DFT results

compound, symmetry, theory, remark, formation energy [eV/atom]
Hf1 Nb2 Si8 Ti1, P2, rev-vdW-DF2, -, -0.49
Al1 Hf1 S2, R-3m, PBEsol, -, -1.03
Ca2VO4, I4/mmm, PBEsol, -, -2.90
ScTiRuIn, P4mm, HSE06, -, -0.62
NiCuGaAl, F-43m, SCAN, -, -0.39
SnSi8C, R3m, HSE06, -, 0.32
O3 Ti1 Zn1, R-3, N12, doubtful: it includes the strain energy of another functional's geometry, -2.34
Cu2 O3 S1, P2_1/c, r2SCAN, -, -0.83